DFT results

At the PET-MAD-S 1.6 (machine-learned potential) level, Pb4CdSe5 (No. 166) shows a wavenumber of the lowest-lying optical phonon at the Brillouin zone centre (negative if imaginary) of 30.10 cm⁻¹.
At the r2SCAN meta-GGA level, Cd3Hg2ZnSe6 (P3m1) shows a wavenumber of the lowest-lying optical phonon at the Brillouin zone centre (negative if imaginary) of 13.86 cm⁻¹.
According to SG4, AlGa (No. 63) has a wavenumber of the lowest-lying optical phonon at the Brillouin zone centre (negative if imaginary) of -65.18 cm⁻¹.
At the BEEF-vdW level, LiAc2OsSe6 (No. 225) shows a wavenumber of the lowest-lying optical phonon at the Brillouin zone centre (negative if imaginary) of -85.23 cm⁻¹.
According to PET-OMAD-S (machine-learned potential), Au2InSn4 (No. 166) has a wavenumber of the lowest-lying optical phonon at the Brillouin zone centre (negative if imaginary) of 26.01 cm⁻¹.
At the PET-OMat-S (machine-learned potential) level, CoPt6Pd5 (No. 65) shows a wavenumber of the lowest-lying optical phonon at the Brillouin zone centre (negative if imaginary) of 73.63 cm⁻¹.
According to PET-OMAD-S (machine-learned potential), Bi2ScS4Cl (C2/m) has a wavenumber of the lowest-lying optical phonon at the Brillouin zone centre (negative if imaginary) of 40.31 cm⁻¹.
At the PET-OMAD-S (machine-learned potential) level, Ca2Ir2Pb (No. 71) shows a wavenumber of the lowest-lying optical phonon at the Brillouin zone centre (negative if imaginary) of 59.07 cm⁻¹.
At the DFT (PBEsol) level, Ta8Ge (No. 139) shows a wavenumber of the lowest-lying optical phonon at the Brillouin zone centre (negative if imaginary) of 50.04 cm⁻¹.
At the DFT (PBEsol) level, Zr2VCu3 (No. 123) shows a wavenumber of the lowest-lying optical phonon at the Brillouin zone centre (negative if imaginary) of 86.65 cm⁻¹.
According to PET-MAD-S 1.6 (machine-learned potential), Ti2V2Cu3 (No. 156) has a wavenumber of the lowest-lying optical phonon at the Brillouin zone centre (negative if imaginary) of 147.9 cm⁻¹.
At the PET-OMat-S (machine-learned potential) level, Hf2Nb3N4 (No. 164) shows a wavenumber of the lowest-lying optical phonon at the Brillouin zone centre (negative if imaginary) of 44.75 cm⁻¹.
At the PET-OMat-S (machine-learned potential) level, Ag2In3Bi (No. 42) shows a wavenumber of the lowest-lying optical phonon at the Brillouin zone centre (negative if imaginary) of 30.17 cm⁻¹.
According to PET-OMat-S (machine-learned potential), Hf2TiTaO8 (No. 12) has a wavenumber of the lowest-lying optical phonon at the Brillouin zone centre (negative if imaginary) of 49.90 cm⁻¹.
At the DFT (PBEsol) level, Mn3Pt4Cu (No. 123) (remark: not the ground state) shows a wavenumber of the lowest-lying optical phonon at the Brillouin zone centre (negative if imaginary) of 55.71 cm⁻¹.
According to PET-OMAD-S+D3(BJ) (machine-learned potential), InGa2Se3 (No. 12) has a wavenumber of the lowest-lying optical phonon at the Brillouin zone centre (negative if imaginary) of 45.26 cm⁻¹.
At the DFT (PBEsol) level, RbSnBi (No. 186) shows a wavenumber of the lowest-lying optical phonon at the Brillouin zone centre (negative if imaginary) of 25.76 cm⁻¹.
At the PET-MAD-S 1.6 (machine-learned potential) level, AgTlGeF6 (No. 216) shows a wavenumber of the lowest-lying optical phonon at the Brillouin zone centre (negative if imaginary) of 24.00 cm⁻¹.
According to DFT (PBEsol), HfZrO2Se2 (No. 25) (4 GPa) has a wavenumber of the lowest-lying optical phonon at the Brillouin zone centre (negative if imaginary) of 44.10 cm⁻¹.
At the DFT (PBEsol) level, YIn2BiTe4 (No. 10) shows a wavenumber of the lowest-lying optical phonon at the Brillouin zone centre (negative if imaginary) of 24.18 cm⁻¹.
At the rVV10 level, VSn2Se6 (No. 162) (remark: not the ground state; doubtful) shows a wavenumber of the lowest-lying optical phonon at the Brillouin zone centre (negative if imaginary) of -99.59 cm⁻¹.
According to DFT (PBEsol), AlNb2Mo (No. 225) has a wavenumber of the lowest-lying optical phonon at the Brillouin zone centre (negative if imaginary) of 122.7 cm⁻¹.
According to MACE-MPA-0 (machine-learned potential), LaHfBiO6 (No. 149) has a wavenumber of the lowest-lying optical phonon at the Brillouin zone centre (negative if imaginary) of 76.46 cm⁻¹.
At the DFT (PBEsol) level, NaNCO (No. 160) (8 GPa) shows a wavenumber of the lowest-lying optical phonon at the Brillouin zone centre (negative if imaginary) of 166.4 cm⁻¹, a one-third of the trace of the high-frequency dielectric tensor of 2.387, a n_avg (long-wavelength limit, mean over directions) of 1.545 and a refractive index difference ne − no of 0.272. Experiment gives NaNCO (F5_1 type, R3m) at ambient pressure a refractive index of 1.627 (at 589 nm, along c).
According to DFT (PBEsol), Ni5InP (No. 123) has a wavenumber of the lowest-lying optical phonon at the Brillouin zone centre (negative if imaginary) of 129.8 cm⁻¹.
According to MACE-MPA-0 (machine-learned potential), MoCr2Ge (Ama2) has a wavenumber of the lowest-lying optical phonon at the Brillouin zone centre (negative if imaginary) of 99.29 cm⁻¹.
At the PET-OMAD-S (machine-learned potential) level, Lu2Zn3Si (No. 69) shows a wavenumber of the lowest-lying optical phonon at the Brillouin zone centre (negative if imaginary) of -52.87 cm⁻¹.
At the PET-MAD-S 1.6 (machine-learned potential) level, Mg4Pd3In (No. 123) shows a wavenumber of the lowest-lying optical phonon at the Brillouin zone centre (negative if imaginary) of 69.23 cm⁻¹.
According to DFT (PBEsol), Y4Au3Zn (No. 123) has a wavenumber of the lowest-lying optical phonon at the Brillouin zone centre (negative if imaginary) of 42.83 cm⁻¹.
According to MACE-MPA-0 (machine-learned potential), K2SnCl4I2 (No. 139) has a wavenumber of the lowest-lying optical phonon at the Brillouin zone centre (negative if imaginary) of -38.90 cm⁻¹.
According to HSE06 hybrid DFT, Ru4Ni5 (No. 139) has a wavenumber of the lowest-lying optical phonon at the Brillouin zone centre (negative if imaginary) of 128.6 cm⁻¹.
At the HSE12s level, TaPd2In (P4/mmm) shows a wavenumber of the lowest-lying optical phonon at the Brillouin zone centre (negative if imaginary) of 67.80 cm⁻¹.